Relaxed structures from a DFT study of the etch step (*Ge)SiI3 + H2O(g) → *GeH + SiI3(OH)(g) (H2O breaking the last Si-Ge back bond) on Ge(111), with one H on each top Ge atom

They can include metastable forms, forms that only their symmetry keeps from distorting, and reference structures, such as a clean host or a free molecule. Many lattices were held, and may come from another functional. Learned potentials proposed many of the starting structures, and made any amorphous part.

A slab (54 Ge, 19 H, 3 I, 1 O and 1 Si atoms), relaxed in r2SCAN+rVV10 with the first 27 atoms held:
78
Lattice="11.9997 0 0 -5.9999 10.3921 0 0 0 27.5" pbc="T T F"
H 0 0 6
H 4 0 6
H 8 0 6
H -2 3.464 6
H 2 3.464 6
H 6 3.464 6
H -4 6.928 6
H 0 6.928 6
H 4 6.928 6
Ge 0 0 7.541
Ge 4 0 7.541
Ge 8 0 7.541
Ge -2 3.464 7.541
Ge 2 3.464 7.541
Ge 6 3.464 7.541
Ge -4 6.928 7.541
Ge 0 6.928 7.541
Ge 4 6.928 7.541
Ge 0 2.309 8.358
Ge 4 2.309 8.358
Ge 8 2.309 8.358
Ge -2 5.773 8.358
Ge 2 5.773 8.358
Ge 6 5.773 8.358
Ge -4 9.237 8.358
Ge 0 9.237 8.358
Ge 4 9.237 8.358
Ge 0 2.31 10.794
Ge 4.001 2.322 10.791
Ge 8.007 2.31 10.793
Ge -1.993 5.772 10.782
Ge 2.01 5.777 10.807
Ge 6.001 5.775 10.809
Ge -4.006 9.235 10.79
Ge 0.008 9.237 10.788
Ge 4.004 9.241 10.809
Ge 2.008 1.153 11.586
Ge 5.998 1.155 11.581
Ge 10.004 1.156 11.634
Ge 0.006 4.62 11.604
Ge 8.011 4.621 11.603
Ge -1.997 8.084 11.569
Ge 2.01 8.083 11.64
Ge 5.997 8.08 11.647
Ge 4.006 4.624 11.662
Ge 2.018 1.141 14.009
Ge 5.99 1.141 14.003
Ge 0.003 4.62 14.042
Ge 8.013 4.62 14.04
Ge -1.995 8.102 13.985
Ge 10.008 1.15 14.082
Ge 4.001 4.59 14.142
Ge 1.991 8.087 14.103
Ge 6.016 8.082 14.111
Ge 0.033 0.017 14.844
Ge 7.978 0.023 14.836
Ge 1.968 3.422 14.834
Ge 6.043 3.426 14.82
Ge -1.991 3.468 14.838
Ge -3.949 6.93 14.821
Ge -0.035 6.932 14.819
Ge -1.994 10.386 14.822
Ge 4.001 6.923 14.913
H 0.124 0.077 16.384
H 7.885 0.083 16.376
H 1.839 3.334 16.364
H 6.191 3.339 16.354
H -1.989 3.488 16.389
H -3.839 6.959 16.361
H -0.133 6.963 16.36
H -1.987 10.346 16.364
Si 4.003 6.928 17.332
O 3.994 2.425 17.653
H 4.836 2.877 17.782
H 3.345 3.053 17.995
I 2.049 5.762 18.302
I 5.983 5.8 18.286
I 3.985 9.185 18.306

A slab (54 Ge, 19 H, 3 I, 1 O and 1 Si atoms), relaxed in r2SCAN+rVV10 with the first 27 atoms held:
78
Lattice="11.9997 0 0 -5.9999 10.3921 0 0 0 27.5" pbc="T T F"
H 0 0 6
H 4 0 6
H 8 0 6
H -2 3.464 6
H 2 3.464 6
H 6 3.464 6
H -4 6.928 6
H 0 6.928 6
H 4 6.928 6
Ge 0 0 7.541
Ge 4 0 7.541
Ge 8 0 7.541
Ge -2 3.464 7.541
Ge 2 3.464 7.541
Ge 6 3.464 7.541
Ge -4 6.928 7.541
Ge 0 6.928 7.541
Ge 4 6.928 7.541
Ge 0 2.309 8.358
Ge 4 2.309 8.358
Ge 8 2.309 8.358
Ge -2 5.773 8.358
Ge 2 5.773 8.358
Ge 6 5.773 8.358
Ge -4 9.237 8.358
Ge 0 9.237 8.358
Ge 4 9.237 8.358
Ge -0.004 2.304 10.794
Ge 3.995 2.312 10.8
Ge 7.998 2.3 10.794
Ge -2.007 5.769 10.791
Ge 1.995 5.764 10.8
Ge 5.987 5.767 10.799
Ge -4.006 9.233 10.791
Ge -0.008 9.232 10.791
Ge 3.994 9.23 10.794
Ge 1.997 1.148 11.61
Ge 5.994 1.148 11.608
Ge 9.999 1.144 11.615
Ge -0.009 4.612 11.61
Ge 7.994 4.611 11.601
Ge -2.007 8.078 11.606
Ge 1.991 8.076 11.607
Ge 5.997 8.076 11.611
Ge 3.994 4.612 11.65
Ge 8.015 4.615 14.041
Ge -2.001 8.075 14.046
Ge 1.994 8.07 14.047
Ge 1.99 1.143 14.051
Ge 5.998 1.13 14.051
Ge 9.997 1.137 14.059
Ge -0.006 4.607 14.05
Ge 3.984 4.611 14.11
Ge 5.995 8.069 14.052
Ge 6.021 3.446 14.809
Ge 10.001 3.447 14.841
Ge -3.996 6.92 14.832
Ge -0.005 6.916 14.836
Ge 3.994 6.934 14.849
Ge -2.009 10.382 14.84
Ge 1.999 10.374 14.846
Ge 5.999 10.372 14.847
Ge 1.977 3.442 14.859
H 1.929 3.415 16.403
H 6.128 3.401 16.373
H 9.987 3.451 16.391
H -3.969 6.913 16.38
H -0.013 6.92 16.385
H 3.989 7.006 16.384
H -1.999 10.381 16.39
H 1.998 10.372 16.396
H 6.005 10.369 16.397
H 4.93 4.075 17.384
O 4.102 4.449 17.731
Si 4.134 5.318 19.099
I 5.969 6.934 19.052
I 1.987 6.449 19.168
I 4.415 3.864 21.034

A slab (54 Ge, 19 H, 3 I, 1 O and 1 Si atoms), relaxed in r2SCAN+rVV10 with the first 27 atoms held:
78
Lattice="11.9997 0 0 -5.9999 10.3921 0 0 0 27.5" pbc="T T F"
H 0 0 6
H 4 0 6
H 8 0 6
H -2 3.464 6
H 2 3.464 6
H 6 3.464 6
H -4 6.928 6
H 0 6.928 6
H 4 6.928 6
Ge 0 0 7.541
Ge 4 0 7.541
Ge 8 0 7.541
Ge -2 3.464 7.541
Ge 2 3.464 7.541
Ge 6 3.464 7.541
Ge -4 6.928 7.541
Ge 0 6.928 7.541
Ge 4 6.928 7.541
Ge 0 2.309 8.358
Ge 4 2.309 8.358
Ge 8 2.309 8.358
Ge -2 5.773 8.358
Ge 2 5.773 8.358
Ge 6 5.773 8.358
Ge -4 9.237 8.358
Ge 0 9.237 8.358
Ge 4 9.237 8.358
Ge -0.003 2.31 10.793
Ge 3.996 2.316 10.789
Ge 7.997 2.307 10.784
Ge -2.001 5.767 10.792
Ge 2 5.77 10.807
Ge 5.995 5.779 10.808
Ge -4.013 9.229 10.792
Ge 0.003 9.227 10.789
Ge 4.001 9.233 10.809
Ge 2.003 1.148 11.582
Ge 5.995 1.148 11.572
Ge 9.995 1.155 11.609
Ge 0 4.616 11.625
Ge 4.001 4.623 11.648
Ge 7.997 4.612 11.604
Ge -2.004 8.083 11.584
Ge 2.006 8.075 11.645
Ge 5.994 8.08 11.668
Ge 2.014 1.145 14.004
Ge 5.979 1.137 13.99
Ge 9.994 1.153 14.047
Ge 7.993 4.606 14.042
Ge -1.998 8.094 14.006
Ge -0.004 4.617 14.072
Ge 4 4.605 14.114
Ge 1.991 8.088 14.111
Ge 6.027 8.093 14.147
Ge 0.016 0.045 14.833
Ge 7.974 0.029 14.826
Ge 1.988 3.427 14.833
Ge 6.013 3.417 14.825
Ge 9.992 3.458 14.835
Ge -3.946 6.907 14.831
Ge -0.033 6.934 14.838
Ge -2.001 10.387 14.822
Ge 4.007 6.929 14.918
H 4.033 0.013 16.364
H 7.899 0.102 16.367
H 0.039 0.19 16.366
H 1.978 3.316 16.374
H 6.042 3.311 16.366
H 9.983 3.452 16.387
H -3.796 6.83 16.361
H -0.131 6.976 16.378
Si 4.007 6.934 17.339
O -4.064 9.105 17.662
H -4.406 8.235 17.908
H -4.706 9.716 18.041
I 2.052 5.802 18.308
I 5.988 5.805 18.306
I 4.025 9.209 18.301

A slab (54 Ge, 19 H, 3 I, 1 O and 1 Si atoms), relaxed in r2SCAN+rVV10 with the first 27 atoms held:
78
Lattice="11.9997 0 0 -5.9999 10.3921 0 0 0 27.5" pbc="T T F"
H 0 0 6
H 4 0 6
H 8 0 6
H -2 3.464 6
H 2 3.464 6
H 6 3.464 6
H -4 6.928 6
H 0 6.928 6
H 4 6.928 6
Ge 0 0 7.541
Ge 4 0 7.541
Ge 8 0 7.541
Ge -2 3.464 7.541
Ge 2 3.464 7.541
Ge 6 3.464 7.541
Ge -4 6.928 7.541
Ge 0 6.928 7.541
Ge 4 6.928 7.541
Ge 0 2.309 8.358
Ge 4 2.309 8.358
Ge 8 2.309 8.358
Ge -2 5.773 8.358
Ge 2 5.773 8.358
Ge 6 5.773 8.358
Ge -4 9.237 8.358
Ge 0 9.237 8.358
Ge 4 9.237 8.358
Ge 0.009 2.317 10.79
Ge 4.006 2.322 10.796
Ge 8.009 2.311 10.784
Ge -1.99 5.775 10.789
Ge 2.002 5.774 10.812
Ge 5.998 5.778 10.805
Ge -4.004 9.234 10.792
Ge 0.015 9.238 10.796
Ge 4.006 9.232 10.805
Ge 2.01 1.151 11.588
Ge 6.008 1.159 11.593
Ge 10.012 1.157 11.592
Ge 0.003 4.618 11.635
Ge 8.009 4.62 11.59
Ge -1.994 8.089 11.584
Ge 4.004 4.629 11.655
Ge 2.013 8.079 11.651
Ge 6 8.079 11.656
Ge 2.005 1.143 14.012
Ge 5.997 1.152 14.027
Ge 10.003 1.167 14.024
Ge 8.019 4.608 14.022
Ge -2 8.089 14.008
Ge -0.007 4.61 14.083
Ge 4.006 4.6 14.124
Ge 1.992 8.087 14.118
Ge 6.013 8.083 14.129
Ge 0.001 0.031 14.834
Ge 8.006 0.032 14.828
Ge 1.986 3.428 14.835
Ge 6.04 3.447 14.834
Ge -3.961 6.905 14.831
Ge -0.033 6.926 14.835
Ge -2 10.388 14.819
Ge 9.996 3.455 14.859
Ge 3.999 6.921 14.941
H 0.012 0.132 16.375
H 8.007 0.122 16.371
H 1.968 3.311 16.371
H 6.125 3.398 16.376
H 9.964 3.435 16.402
H -3.861 6.858 16.371
H -0.142 6.971 16.371
H -2.003 10.38 16.37
Si 4.004 6.915 17.387
O 0.144 4.713 17.903
H 0.974 4.285 18.14
H 0.308 5.642 18.104
I 3.996 4.646 18.375
I 5.966 8.028 18.365
I 2.044 8.057 18.379
